1. Nd3Cu4Sn2Ge2 (Immm, #71): PBEsol phonon-limited resistivity at 300 K along the best direction 13.74 μΩ cm, ratio of the highest to the lowest resistivity by direction 2.59, phonon-limited resistivity at 77 K by Ziman's formula 4.02 μΩ cm, rise of the phonon-limited resistivity with temperature at 300 K 0.354 % per K, Drude lifetime of the electrons at 300 K 24.9 fs, plasma energy in PBEsol 2.94 eV
2. MgSn(BO3)2 (R-3, #148): HSE06+D3 net moment 0.00 μB per atom
3. Nb3Mo3Al2 (R32, #155): PBEsol with the coupling to phonons Sommerfeld coefficient γ 32.96 mJ/(mol K²)
4. WRh3 (P63/mmc, #194): Eliashberg theory (on r²SCAN's linear response, with PBEsol's spin-orbit correction) product of λ and the phonons' mean square energy in r2SCAN, with any correction for spin-orbit coupling 208 meV², logarithmic mean energy of the phonons that couple 20.9 meV
5. VMo2C2 (R-3m, #166): r2SCAN energy of formation -0.25 eV per atom
6. ZrCoBe (Pnma): r2SCAN net moment 0.00 μB per atom
7. PdGe2 (Pnnm, #58): phonons alone in r²SCAN, at 300 K mean free path of electrons at 300 K 7.5 nm, phonon-limited resistivity at 300 K 19.64 μΩ cm
8. CsIrP (P4/nmm): Ziman's formula (on r²SCAN's electron-phonon coupling, with PBEsol's spin-orbit correction) rise of the phonon-limited resistivity with temperature at 300 K in r2SCAN, with any correction for spin-orbit coupling 0.378 % per K
9. AuScS2 (R-3m, #166), start: r²SCAN: G0W0 from r²SCAN least direct gap by G0W0 from r2SCAN 3.35 eV, excess of the least direct gap over the band gap by G0W0 from r2SCAN 0.84 eV
10. Li2Si2O5 (Ccc2, #37): r2SCAN highest vibration at Γ, without the longitudinal shift 1175 cm⁻¹, strongest Raman line between 700 and 1400 cm⁻¹ 1108 cm⁻¹, scattering efficiency of the strongest Raman line between 700 and 1400 cm⁻¹ 9.1 10⁻⁹ per cm and steradian, share of the strongest Raman line between 700 and 1400 cm⁻¹ in the spectrum's area 19 %, scattering efficiency of all the Raman lines between 700 and 1400 cm⁻¹, longitudinal ones aside 12.7 10⁻⁹ per cm and steradian
11. Cr6O11 (P-1), (103) surface: r2SCAN work function 5.71 eV
12. CrPO4 (Imma): r²SCAN+U energy of formation -2.47 eV per atom
13. Sr7Tl3N2 (Cmmm, #65): r2SCAN volume 29.9 Å³ per atom
14. ordered Cs1.5Na0.5S (Ibam, #72): r²SCAN+rVV10 lattice thermal conductivity in its best direction at 300 K by the Boltzmann equation in r2SCAN 0.94 W/(m K)
15. La3As2Se (Immm, #71): r²SCAN+rVV10 shear modulus 43 GPa, Young's modulus 109 GPa
16. calcite-type InBO3: r²SCAN+rVV10 energy of formation -2.34 eV per atom